Calculated properties

With r2SCAN, we obtain for O at the Σ9 (114)[1-10] symmetric tilt grain boundary in fcc Rh (most stable site, one solute atom per 1.23 nm²) a d_min(O-Rh) at the O solute of 1.94 Å, a Bader charge of solute O of -0.86 e and a volume of the Voronoi polyhedron around the O solute of 10.8 Å^3.